Calculated properties

Calculations on the carbon-tin pair (C_O–Sn_Hf) in monoclinic hafnia (4-coordinate O site, mean O–Hf bond length 2.20 Å, spin-only moments 1 μB (charge -1) and 0 μB (charge -2)) with HSE06 (remark: one charge is never the lowest (negative U)) yield a (−/2−) thermodynamic transition level above the valence band edge of 3.02 eV and a (−/2−) thermodynamic transition level below the conduction band edge of 2.70 eV.
Calculations on the magnesium-magnesium pair (Mg_Si–Mg_Si) in 4H-silicon carbide (kk configuration on Si sites, total magnetic moment 2 μ_B for q = -2 and 1 μ_B for q = -3) with DD-r2SCAN (remark: the spin is unsure; the pair isn't bound at some charges) yield a (2−/3−) thermodynamic transition level above the valence band edge of 1.58 eV and a (2−/3−) thermodynamic transition level below the conduction band edge of 1.92 eV.